Computed values

[DFT-HSE06] BiSbClF7 (space group P-1): volume = 18 Å³/atom
[DFT-HSE06] ThHf2O6 (space group C2/c): volume = 14 Å³/atom
[DFT-r2SCAN] CrZrNb10Te16 (space group Pm): volume = 27 Å³/atom
[r2SCAN+rVV10] Y2Mg2Si2Te (space group P63/mmc): volume = 25 Å³/atom